Crystal & Case & Method & Remark & Shortest adsorbate–surface O–Co distance [Å] \\
\hline
AlMe2(OiPr) adsorbed on bare Co(0001) & coverage 0.68 per nm², intact & vdW-DF2 & at best metastable, as a reacted form is lower in r2SCAN+rVV10 & 2.07 \\